Calculated properties

Task: estimate the DFT-HSE06 result for Sb_Fe in full-Heusler AlCo2Fe (1 in 8).
Answer: total spin moment per cell 37.15 μ_B and largest atomic spin magnetic moment 3.199 μ_B